With RPBE//r2SCAN+rVV10, we obtain for the etch step (*Si)2(*SiH)SiF + HF(g) → (*Si)(*SiH)SiF2 + *SiH (HF breaking the Si-Si back bond; biaxially strained by +2%) on Si(100)-(2×1):H with one H per dimer atom (in-plane cell area of 1.23 nm²) (remark: not checked against measurements) a pre-reaction adsorption energy (negative = favorable) of -0.09 eV and an energy change on forming the product from the separated reactants of -0.43 eV.